Simulation summary

| Crystal | Space group | System | Theory | WF [eV] |
|---|---|---|---|---|
| tetragonal Li2Pd5In2 | P4/mmm, tetragonal | (100) slab | DFT-r2SCAN | 3.92 |